Calculated properties

Q: What does HSE06 hybrid DFT give for a missing Hf atom in ferroelectric orthorhombic HfO₂ (spin-polarized, total moment 1 μB at charge state -3 and 0 μB at charge state -4, not the lowest-energy structure but a metastable one at charge state -4) (remark: one charge is never the lowest (negative U); the carrier changes its orbital on the way; such barriers missed their lab check, and real ones can be far lower)?
A: The classical capture barrier from the configuration-coordinate curves (electron capture at charge -3) is 1.02 eV, the Marcus capture barrier (electron capture at charge -3) is 1.14 eV and the Marcus capture barrier (hole capture at charge -4) is 0.02 eV.

Task: estimate the HSE06-D3(BJ)//r²SCAN+rVV10 result for the etch step HF(g) → F (on 1 Ti) + H (on 1 O) (HF splitting its H-F bond, starting over Ti and O) on clean anatase TiO₂(101) (surface unit cell of 1.16 nm²) (remark: not checked against measurements).
Answer: adsorption energy before reaction (negative if bound) -0.56 eV and reaction energy (from the separated reactants to the product) -1.08 eV

Q: What does optB88-vdW//r²SCAN+rVV10 give for the reaction Hf(MeCp)2Me(OMe) → Hf(MeCp)2(OMe)* + Me* (Hf(MeCp)2Me(OMe) = methoxo(methyl)bis(methylcyclopentadienyl)hafnium) at a full inhibitor layer of bis(dimethylamino)dimethylsilane (bound by SiMe2(NMe2)2 → SiC6H17N2* + ½ H2; 1.9 per nm²) on bare Ru(0001) surface (1.57 nm² surface unit cell) (remark: not checked against measurements; an unconfirmed saddle; the inhibitors move aside, over an unknown barrier)?
A: The transition-state energy (relative to the separated reactants) is 0.76 eV, the activation barrier (from the adsorbed state) is 1.77 eV and the shift of the transition-state energy by the inhibitor (inhibited less uninhibited surface, each at its best site) is 2.07 eV.

Task: estimate the LAK + defect scattering theory result for a Nb-for-Sc substitution in ScAl₃ (space group #221) (remark: not checked against measurements).
Answer: residual resistivity in the dilute limit 6.76 μΩ cm per at.%